Calculated properties

## (1 0 0) Ni3 Rh1 surface (Pmmn), 8.2 Å thick
r2SCAN+rVV10 results
work function Φ: 5.05 eV